At the r2SCAN level, iron impurity at the CSL Σ3 (112)[1-10] symmetric tilt boundary in face-centred cubic copper (solute swapped for a Cu atom 2.5 Å from the plane of the boundary, one per 0.63 nm² of boundary area) (remark: this method missed its lab check) shows a segregation energy from a substitutional site in bulk Cu (negative if bound) of 0.00 eV.